{"formula": "InGaZnO4 with an amorphous structure", "case": "O atom (neighbours Zn at 1.90 Å (which has 4 O), Zn at 1.95 Å (3 O), Zn at 2.00 Å (4 O), Zn at 2.09 Å (5 O); 3.51 Å from the defect) at an O vacancy (charge +1; the missing O was bonded to 2 Ga and 1 Zn; nearest metals Ga at 2.3 Å, Zn at 2.7 Å, Ga at 3.2 Å, Ga at 3.3 Å and Zn at 3.5 Å)", "xc": "LAK on r2SCAN geometries", "remark": "not checked against measurements; a learned potential made the glass; this form is never the stable one in HSE06", "¹⁷O isotropic hyperfine coupling constant [MHz]": -43.6, "smallest-magnitude principal value of the ¹⁷O hyperfine tensor [MHz]": -31.7, "¹⁷O HFC tensor principal value of intermediate magnitude [MHz]": -31.9, "largest-magnitude principal value of the ¹⁷O hyperfine tensor [MHz]": -67.0}